Crystal  Symmetry  Case  Theory  Result
Ba3SrZn2P2Sb2  #6  on the lattice of Ba3SrZn2As2Sb2  r²SCAN  lowest zone-centre optic mode frequency (negative when imaginary) 43.61 1/cm
Hg5S4Te  I-4m2  -  SevenNet-0 (machine-learned potential)  lowest zone-centre optic mode frequency (negative when imaginary) 10.42 1/cm
Ca4Sn2SeO7  #6  -  PBEsol  lowest zone-centre optic mode frequency (negative when imaginary) 75.83 1/cm
MgAg2SiS4  #111  -  PBEsol  lowest zone-centre optic mode frequency (negative when imaginary) 30.09 1/cm; direction-averaged optical dielectric constant 6.202; directionally averaged long-wavelength refractive index 2.490